DFT results

crystal & space group & method & result \\
\hline
PtSrSb2 & Cmcm, orthorhombic & r2SCAN+rVV10 & minimum platinum–antimony bond distance d_min 2.63 angstrom; minimum strontium–antimony bond distance d_min 3.43 angstrom \\
ULa3Rb4Te8 & R-3m, rhombohedral & r2SCAN+rVV10 & formation enthalpy -1.62 eV/atom \\